{"formula": "HfZr2Ag(110) surface", "sg": "P4/mmm, No. 123", "case": "film thickness 4.4 Å", "xc": "PBEsol", "near-Fermi-level density of states (DOS, window half-width ≈ 0.2 eV) [states/eV per atom]": 1.219}
{"formula": "BaTeS3(001) surface", "sg": "Pnma, No. 62", "case": "film thickness 22.0 Å", "xc": "HSE06", "calculated min. direct gap [eV]": 2.912}
{"formula": "Au5Cu", "sg": "P-62m, No. 189", "case": "substitutional silver on the gold site (Ag_Au) (next to 9 Au and 3 Cu), 1/30 substitution", "xc": "r²SCAN-L", "near-Fermi-level density of states (DOS, window half-width ≈ 0.4 eV) [states/eV per atom]": 0.317}
{"formula": "Ca3Mg2In2", "sg": "Immm, No. 71", "xc": "SevenNet-0 (machine-learned potential)", "VRH shear modulus G [GPa]": 13.64, "E_Hill [GPa]": 35.85, "Poisson's ratio from the Hill-averaged bulk and shear moduli": 0.315, "isotropic aggregate VP [km s⁻¹]": 3.945, "polycrystalline transverse sound velocity [km s⁻¹]": 2.051, "Debye temperature from elastic constants [K]": 222.0}
{"formula": "In3Al2NP4", "sg": "Cm", "case": "(010) surface, 3.9 Å film", "xc": "PBEsol", "valence band maximum below the vacuum level [eV]": 5.79}
{"formula": "TaNbMoAl9", "sg": "Fmm2, No. 42", "case": "substitutional tin on the aluminum site (Sn_Al) (next to 8 Al, 2 Mo and 2 Nb), 1/27 substitution", "xc": "r2SCAN", "unit cell dimension a [Å]": 5.429, "lattice parameter b [Å]": 8.483, "lattice parameter c [Å]": 16.28, "average distance from the dopant site to its 12 nearest neighbors [Å]": 2.867, "volume change per atom [%]": 1.312}
{"formula": "ordered MgSn1.5Ge0.5O3", "sg": "Cm, No. 8", "xc": "r2SCAN", "D_calc [g/cm³]": 4.821, "⟨dNN⟩ [Å]": 2.052, "unit cell dimension a [Å]": 9.707, "lattice parameter b [Å]": 5.343, "lattice parameter c [Å]": 8.258, "lattice angle β of the conventional cell [°]": 112.7}
{"formula": "Fe3Co3Ni(110) surface", "sg": "I4mm, No. 107", "case": "film thickness 5.2 Å", "xc": "PBEsol", "magnetization M [Bohr magnetons per atom]": 2.04}
{"formula": "UNi4Zn", "sg": "F-43m", "case": "Cu substituting for Zn, 1 in 4", "xc": "r2SCAN", "substitution energy [eV]": 0.24}
{"formula": "ZrTi3Ge3Si5", "sg": "P2", "case": "In substituting for Ge (next to 2 Ge, 3 Si, 3 Ti and 2 Zr), 1 in 9", "xc": "LDA", "remark": "doubtful: it includes the strain energy of another functional's geometry", "substitution energy [eV]": 1.40}
{"formula": "ordered In0.5Ga0.5Se0.75Te0.25", "sg": "Pm, No. 6", "case": "two-dimensional (2D) nanosheet, number of layers: 1", "xc": "HISS", "remark": "doubtful", "valence band maximum below the vacuum level [eV]": 6.72}
{"formula": "MgPt2Ni", "sg": "P4/mmm, No. 123", "case": "neutral interstitial oxygen (O_i), 32 atoms/cell", "xc": "r²SCAN+rVV10", "near-Fermi-level density of states (DOS, window half-width ≈ 0.4 eV) [states/eV per atom]": 0.637, "DOS spin polarization near EF [%]": -42.83, "net spin magnetic moment per cell [μ_B]": 8.575, "maximum spin magnetic moment on a single atom [μ_B]": 0.853}
{"formula": "Ti2Te3(100) surface", "sg": "C2/m, No. 12", "case": "film thickness 6.0 Å", "xc": "HSE06", "valence band maximum below the vacuum level [eV]": 4.70}
{"formula": "BaMg2PtSi", "sg": "I4mm, No. 107", "case": "neutral missing platinum atom (v_Pt), 25-atom simulation cell, with respect to the elemental phases", "xc": "PBEsol", "ΔEf [eV]": 2.14}
{"formula": "ordered InCuHfSe2.5S0.5", "sg": "Pm, No. 6", "xc": "r2SCAN", "volume [Å³ per atom]": 24.0}
{"formula": "SrMg7Al5", "sg": "Cm, No. 8", "case": "neutral interstitial helium (He_i), 26-atom simulation cell, with respect to the elemental phases", "xc": "r²SCAN+SOC", "remark": "doubtful: it includes the strain energy of another functional's geometry", "ΔEf [eV]": 1.84}